Hf2Se3S3 in Pm | r2SCAN+D4 | ρ_calc 6.31 g/cm^3 | energy above the lowest-energy combination of other phases 67 meV/atom
tetragonal Hg4BeSe5 in I-4 | r2SCAN+rVV10 | ρ_calc 7.72 g/cm^3 | energy above the lowest-energy combination of other phases 35 meV/atom | E_coh 2.39 eV atom⁻¹
orthorhombic Zr5Al in Cmmm | r²SCAN | ρ_calc 6.12 g/cm^3 | energy above the lowest-energy combination of other phases 37 meV/atom | E_coh 5.51 eV atom⁻¹ | density of states at the Fermi energy 1.12 per eV per atom
rhombohedral Sr4SnO6 in R-3c | r²SCAN | ρ_calc 5.51 g/cm^3 | energy above the lowest-energy combination of other phases 25 meV/atom | E_coh 5.24 eV atom⁻¹
brownmillerite dicalcium aluminate | r2SCAN+rVV10 | ρ_calc 3.53 g/cm^3 | energy above the lowest-energy combination of other phases -4 meV/atom | E_coh 6.27 eV atom⁻¹ [expt.: density 3.481 g/cm³ (X-ray density)]
rhombohedral Bi2Te3 in R-3m | r²SCAN | ρ_calc 7.28 g/cm^3 | energy above the lowest-energy combination of other phases -64 meV/atom | E_coh 2.55 eV atom⁻¹ [expt.: density 7.73 g/cm³ (298 K), cohesive energy 2.34 eV per atom (heats of formation)]
monoclinic Pr2CuSi2 in C2/m | r²SCAN | ρ_calc 5.99 g/cm^3 | energy above the lowest-energy combination of other phases 23 meV/atom | density of states at the Fermi energy 0.29 per eV per atom
CuBC4N4 in P-43m | rev-vdW-DF2 | ρ_calc 1.88 g/cm^3 | energy above the lowest-energy combination of other phases 498 meV/atom [expt.: density 1.94 g/cm³ (experimental density, not X-ray)]
orthorhombic Sc2GeAs in Cmcm | r²SCAN | ρ_calc 4.95 g/cm^3 | energy above the lowest-energy combination of other phases 12 meV/atom | E_coh 4.92 eV atom⁻¹ | density of states at the Fermi energy 0.32 per eV per atom
orthorhombic Ca3Bi2O in Pbam | r²SCAN | ρ_calc 5.71 g/cm^3 | energy above the lowest-energy combination of other phases 119 meV/atom | E_coh 3.86 eV atom⁻¹ | density of states at the Fermi energy 0.26 per eV per atom
tetragonal MgNi2Ge2 in I4/mmm | r²SCAN | ρ_calc 6.32 g/cm^3 | energy above the lowest-energy combination of other phases 105 meV/atom | E_coh 3.97 eV atom⁻¹ | density of states at the Fermi energy 0.52 per eV per atom
orthorhombic Ti3CuO in Cmcm | r²SCAN | ρ_calc 5.71 g/cm^3 | energy above the lowest-energy combination of other phases 27 meV/atom | E_coh 5.41 eV atom⁻¹ | density of states at the Fermi energy 0.74 per eV per atom
orthorhombic NaZnGa in Imm2 | r²SCAN | ρ_calc 4.41 g/cm^3 | energy above the lowest-energy combination of other phases 36 meV/atom | E_coh 1.92 eV atom⁻¹ | density of states at the Fermi energy 0.27 per eV per atom
triclinic SrCaCu(PO4)2 in P-1 | r2SCAN+U | ρ_calc 3.89 g/cm^3 | energy above the lowest-energy combination of other phases 21 meV/atom
AlAsO3 in R-3 | r²SCAN | ρ_calc 3.81 g/cm^3 | energy above the lowest-energy combination of other phases -2 meV/atom | E_coh 5.29 eV atom⁻¹
tetragonal strontium hafnate in I4/mcm | r²SCAN | ρ_calc 7.63 g/cm^3 | energy above the lowest-energy combination of other phases 7 meV/atom | E_coh 6.98 eV atom⁻¹ [expt.: SrHfO3 (orthorhombic perovskite, Pnma): density 7.6 g/cm³]
cubic tantalum metal in Im-3m | r²SCAN | ρ_calc 16.65 g/cm^3 | E_coh 7.96 eV atom⁻¹ | density of states at the Fermi energy 1.226 per eV per atom [expt.: density 16.6 g/cm³ (bulk), cohesive energy 185 kcal/mol (heat of atomization)]
cubic potassium thioantimonite in P213 | r2SCAN+rVV10 | ρ_calc 2.69 g/cm^3 | energy above the lowest-energy combination of other phases -107 meV/atom | E_coh 3.29 eV atom⁻¹
γ-TiAl in P4/mmm | r²SCAN | ρ_calc 3.86 g/cm^3 | energy above the lowest-energy combination of other phases -22 meV/atom | E_coh 4.58 eV atom⁻¹ | density of states at the Fermi energy 0.76 per eV per atom [expt.: TiAl (L1_0, P4/mmm): cohesive energy 4.51 eV per atom; TiAl (γ, tetragonal, P4/mmm): density 3.84 g/cm³]
Cd6RhO8 in Fm-3m | r²SCAN | ρ_calc 7.45 g/cm^3 | energy above the lowest-energy combination of other phases 30 meV/atom | E_coh 3.47 eV atom⁻¹
monoclinic CsCoO2 in P21/c | r2SCAN+U+rVV10 | ρ_calc 4.94 g/cm^3 | energy above the lowest-energy combination of other phases -10 meV/atom
orthorhombic ZrIr in Cmcm | r²SCAN | ρ_calc 12.86 g/cm^3 | energy above the lowest-energy combination of other phases -124 meV/atom | E_coh 7.36 eV atom⁻¹ | density of states at the Fermi energy 0.33 per eV per atom
tetragonal Dy3MgMn4Si4 in P4mm | r²SCAN | ρ_calc 6.28 g/cm^3 | energy above the lowest-energy combination of other phases 41 meV/atom | density of states at the Fermi energy 0.57 per eV per atom
tetragonal BaLa4Cu4FeO13 in P4/m | r²SCAN | ρ_calc 6.96 g/cm^3 | energy above the lowest-energy combination of other phases -13 meV/atom | E_coh 5.65 eV atom⁻¹ | density of states at the Fermi energy 0.19 per eV per atom